Computed values

PBEsol predicts that a neutral vacancy on the molybdenum sublattice (site 2 of 2) in Mo-Ir-Rh compound Mo2Ir3Rh3 (space group P-6m2, No. 187) (supercell of 24 atoms) has a density of states within about 0.4 eV of the Fermi level of 0.706 states/eV per atom.
MACE-MPA-0 (machine-learned potential) gives the W-Ta-Mo compound W5TaMo3 (space group Imm2, No. 44) a bulk modulus of 343 GPa.
r2SCAN gives a neutral Fe-on-Zr antisite (13-fold site) in Zr6FeAl2 (space group P-62m) (27-atom cell) a density of states within about 0.4 eV of the Fermi level of 0.948 states/eV per atom, a spin polarisation near the Fermi level of -6.58 %, a net spin moment of the cell of 3.69 μB and a largest spin moment on one atom of 3.016 μB.
HISS gives a (111)-oriented surface of Rh-In compound RhIn2 (space group Fm-3m, No. 225) (t_film = 3.6 Å) (remark: doubtful: it includes the strain energy of another functional's geometry) a surface energy of 0.96 J/m2.
PBEsol gives a (100)-oriented surface of copper germanide (Cu5Ge) (space group Cmmm, No. 65) (t_film = 7.3 Å) a work function of 4.68 eV.
PBEsol gives a neutral Ag-on-Sr antisite in BaSrAgSb (space group F-43m) (32-atom cell, from the pure elements) a defect formation energy of 2.25 eV.
r2SCAN gives Cu substituting for Ni in Hf2Ni (space group I4/mcm) (12.5% Cu) a lattice constant a of 6.391 Å, a lattice constant c of 5.230 Å, a mean distance from the doped site to its 10 nearest neighbours of 2.722 Å and a change in volume per atom of 0.414 %.
r2SCAN+SOC predicts that a cadmium-on-rhodium substitution (site 2 of 2) in Nb-Rh compound NbRh (space group Pmma, No. 51) (16.7% Cd substitution) has a density of states within about 0.4 eV of the Fermi level of 0.758 states/eV per atom.
r2SCAN+D3(BJ)-ATM predicts that a (110)-oriented surface of Ti-Rh compound Ti2Rh (space group I4/mmm, No. 139) (t_film = 4.3 Å) has a surface energy of 2.46 J/m2.
r2SCAN predicts that a (11-20)-oriented surface of W-Co compound WCo (space group R-3m, No. 166) (t_film = 4.0 Å) has a mean distance to the nearest neighbour of 2.381 Å, a distance between the film's outermost nuclei of 2.352 Å and a shortest distance between two atoms of 2.213 Å.
HSE06 predicts that the (100) surface of MgY2Cu2 (space group P4/mbm) (7.6 Å film) has a work function of 3.29 eV.
r2SCAN+rVV10 predicts that the (100) surface of Sc5Al3 (space group I4/mmm) (6.5 Å film) has a surface energy of 1.46 J/m2.
r2SCAN predicts that a neutral arsenic antisite on the phosphorus site in ordered Ga0.75Al0.25P0.5As0.5 (space group Fmm2, No. 42) (supercell of 32 atoms) has a mean outward shift of the defect site's first shell of neighbours of 0.059 Å and a largest shift of a host atom of 0.063 Å.
DD-RSH-CAM gives a neutral vacancy on the lanthanum sublattice in LaNbO4 (lanthanum niobate) (space group P2/c, No. 13) (supercell of 24 atoms) a calculated gap between filled and empty levels of 3.201 eV, a net spin moment of the cell of 3 μB and a largest spin moment on one atom of 0.618 μB.
r2SCAN predicts that the (010) surface of Ba5ZnIn2 (space group Pbam) (14.1 Å film) has a work function of 2.04 eV.
PBEsol gives ordered Ta0.5Nb0.5W2 (space group P-1, No. 2) an energy of formation of -0.09 eV/atom.
r2SCAN+rVV10 predicts that a (100)-oriented surface of lead telluride (PbTe3) (space group P4/nmm, No. 129) (t_film = 13.4 Å) (remark: doubtful) has a work function of 4.55 eV.
PBEsol gives a (100)-oriented surface of Ba-In-Bi compound Ba2In3Bi2 (space group C2/m, No. 12) (t_film = 17.3 Å) a density of states within about 0.2 eV of the Fermi level of 0.515 states/eV per atom.
r2SCAN+rVV10 predicts that a (100)-oriented surface of magnesium nickel silicide (MgNi2Si2) (space group I4/mmm, No. 139) (t_film = 9.5 Å) has a work function of 4.67 eV.
r2SCAN predicts that ordered Ta0.5Nb0.5CrB2 (space group Cm, No. 8) has a volume of 9.9 Å³/atom.
TM predicts that a (110)-oriented surface of Sc-Pd-Cu compound Sc3Pd2Cu (space group P4/mmm, No. 123) (t_film = 9.2 Å) has a work function of 3.60 eV.
HSE06 predicts that a (001)-oriented surface of nickel zinc arsenide (NiZnAs) (space group P4/nmm, No. 129) (t_film = 5.5 Å) (remark: doubtful: it includes the strain energy of another functional's geometry) has a surface energy of 0.97 J/m2.
PET-MAD-S 1.6 (machine-learned potential) gives a neutral vacancy on the bismuth sublattice in Ra-Zn-Bi compound Ra2ZnBi2 (space group C2/c, No. 15) (30-atom simulation cell, with respect to the elemental phases) a defect formation energy of 2.20 eV.
AM05 gives a lanthanum-on-vanadium substitution in scheelite-type scandium vanadate (on 1 of 8 sublattice sites) a net spin moment of the cell of 0.000 μB and a largest spin moment on one atom of 0.001 μB.